the reaction RuO(C6H6)* → RuO* + C6H6* on Ru(0001)
functional: harmonic transition-state theory on r2SCAN+rVV10//rev-vdW-DF2
remark: the same calculation in rev-vdW-DF2 missed its lab check on barriers
log10 of the forward rate coefficient in s⁻¹ at 200 °C: 9.9
log10 of the forward rate coefficient in s⁻¹ at 300 °C: 10.4
log10 of the forward rate coefficient in s⁻¹ at 400 °C: 10.8
log10(k_rev/s⁻¹) at 300 °C, per site at unit coverages: 6.0

MoO2Cl* → MoOCl* + O* on Mo(110) precovered with 8.0 O/nm², in-plane cell area 1.12 nm²
functional: harmonic transition-state theory on RPBE//rev-vdW-DF2
remark: the layer rearranges into a higher form than its reference, and a lower one may exist; the barrier may be too high, as the path starts above the reactants' lowest state; the saddle has no imaginary mode on a rigid slab
log10 of the forward rate coefficient in s⁻¹ at 200 °C: 3.6
log10 of the forward rate coefficient in s⁻¹ at 300 °C: 5.2
log10 of the forward rate coefficient in s⁻¹ at 400 °C: 6.3

conversion of Al(N(CH3)2)Cl2(ad) to Al(N(CH3)2)Cl(ad) + Cl(ad) on the mixed Al/Sc termination of Al3Sc(111)
functional: harmonic transition-state theory on optB88-vdW//rev-vdW-DF2
remark: the same calculation in rev-vdW-DF2 missed its lab check on barriers
log10 of the forward rate coefficient in s⁻¹ at 200 °C: 10.0
log10 of the forward rate coefficient in s⁻¹ at 300 °C: 10.6
log10 of the forward rate coefficient in s⁻¹ at 400 °C: 11.0
log10(k_rev/s⁻¹) at 300 °C, per site at unit coverages: 9.4
log10 of the reactive uptake coefficient per gas-surface collision at T = 300 °C: 0.0

the reaction N2H4* → NH2NH* + H* on Ir(111) precovered with 7.8 F per nm², 1.03 nm² cell
functional: harmonic transition-state theory on r2SCAN+rVV10//rev-vdW-DF2
remark: the same calculation in rev-vdW-DF2 missed its lab check on clean surfaces' barriers; the barrier may be too high, as the path starts above the reactants' lowest state
log10 of the forward rate coefficient in s⁻¹ at 200 °C: -4.2
log10 of the forward rate coefficient in s⁻¹ at 300 °C: -1.1
log10 of the forward rate coefficient in s⁻¹ at 400 °C: 1.1
log10(k_rev/s⁻¹) at 300 °C, per site at unit coverages: 2.9

elementary step Ti(NH)F* → TiNF* + H* at the N/Ti-terminated (100) surface of TiN
functional: harmonic transition-state theory on rev-vdW-DF2
remark: this method missed its lab check on barriers; the barrier may be too low, as DFT didn't follow the whole path
log10 of the forward rate coefficient in s⁻¹ at 200 °C: 2.9
log10 of the forward rate coefficient in s⁻¹ at 300 °C: 4.6
log10 of the forward rate coefficient in s⁻¹ at 400 °C: 5.8
log10(k_rev/s⁻¹) at 300 °C, per site at unit coverages: 12.9

elementary step AlH(CH3)2Cl* → Al(CH3)2Cl* + H* at the Al/Ni-terminated (110) surface of NiAl
functional: harmonic transition-state theory on rev-vdW-DF2
remark: this method missed its lab check on barriers; the saddle is mainly another motion than the bond's breaking
log10 of the forward rate coefficient in s⁻¹ at 200 °C: 12.0
log10 of the forward rate coefficient in s⁻¹ at 300 °C: 12.1
log10 of the forward rate coefficient in s⁻¹ at 400 °C: 12.1
log10(k_rev/s⁻¹) at 300 °C, per site at unit coverages: 6.2

WO2Cl2* + Si* → WO2Cl* + SiCl* on Si-terminated tetragonal WSi2(112)
functional: harmonic transition-state theory on RPBE//rev-vdW-DF2
remark: the surface itself rearranges
log10 of the forward rate constant in s⁻¹ at 200 °C, per site at unit coverages: 5.4
log10 of the forward rate constant in s⁻¹ at 300 °C, per site at unit coverages: 6.7
log10 of the forward rate constant in s⁻¹ at 400 °C, per site at unit coverages: 7.6
log10(k_rev/s⁻¹) at 300 °C, per site at unit coverages: 2.5

SiH2F2(ads) → SiHF2(ads) + H(ads) on Si-terminated tetragonal MoSi2(112)
functional: harmonic transition-state theory on optB88-vdW//rev-vdW-DF2
remark: the same calculation in rev-vdW-DF2 missed its lab check on barriers; the barrier may be too low, as DFT didn't follow the whole path
log10 of the forward rate coefficient in s⁻¹ at 200 °C: 6.4
log10 of the forward rate coefficient in s⁻¹ at 300 °C: 7.2
log10 of the forward rate coefficient in s⁻¹ at 400 °C: 7.8
log10(k_rev/s⁻¹) at 300 °C, per site at unit coverages: -0.8
log10 of the reactive uptake coefficient per gas-surface collision at T = 300 °C: -5.5

surface reaction MoO(OH)Br2_ads → MoOBr2_ads + OH_ads on Mo3Si(110), Si termination
functional: harmonic transition-state theory on r2SCAN+rVV10//rev-vdW-DF2
remark: the same calculation in rev-vdW-DF2 missed its lab check on barriers
log10 of the forward rate coefficient in s⁻¹ at 200 °C: 9.1
log10 of the forward rate coefficient in s⁻¹ at 300 °C: 9.8
log10 of the forward rate coefficient in s⁻¹ at 400 °C: 10.4
log10(k_rev/s⁻¹) at 300 °C, per site at unit coverages: 8.8

Rh(C2H4)(CO)2* → Rh(CO)2* + C2H4* on Al/Rh-terminated RhAl(110)
functional: harmonic transition-state theory on r2SCAN+rVV10//rev-vdW-DF2
remark: the same calculation in rev-vdW-DF2 missed its lab check on barriers
log10 of the forward rate coefficient in s⁻¹ at 200 °C: 7.3
log10 of the forward rate coefficient in s⁻¹ at 300 °C: 8.5
log10 of the forward rate coefficient in s⁻¹ at 400 °C: 9.4
log10(k_rev/s⁻¹) at 300 °C, per site at unit coverages: 6.2

reaction Ta(N(CH3)2)2* → Ta(CH3NCH2)(N(CH3)2)* + H* on N-terminated ε-TaN(10-11)
functional: harmonic transition-state theory on RPBE//rev-vdW-DF2
remark: the barrier may be too low, as DFT didn't follow the whole path
log10 of the forward rate coefficient in s⁻¹ at 200 °C: 5.8
log10 of the forward rate coefficient in s⁻¹ at 300 °C: 6.9
log10 of the forward rate coefficient in s⁻¹ at 400 °C: 7.6
log10(k_rev/s⁻¹) at 300 °C, per site at unit coverages: 1.4

Ir(C2H4)(a) → Ir(a) + C2H4(a) on the IrAl(110) surface terminated by both Al and Ir
functional: harmonic transition-state theory on optB88-vdW//rev-vdW-DF2
remark: the same calculation in rev-vdW-DF2 missed its lab check on barriers; no saddle was found on the path
log10 of the forward rate coefficient in s⁻¹ at 200 °C: 1.0
log10 of the forward rate coefficient in s⁻¹ at 300 °C: 3.2
log10 of the forward rate coefficient in s⁻¹ at 400 °C: 4.7
log10(k_rev/s⁻¹) at 300 °C, per site at unit coverages: 7.4